DFT results

crystal; symmetry; system; functional; remark; enthalpy relative to the rock-salt phase [meV/atom]
rhombohedral GeSe; R3m; at 2 GPa; revTPSS; doubtful: it includes the strain energy of another functional's geometry; 1.160
BaSe; P63/mmc; at 0.5 GPa, started as wurtzite; PBEsol; doubtful: it includes the strain energy of another functional's geometry; 163.0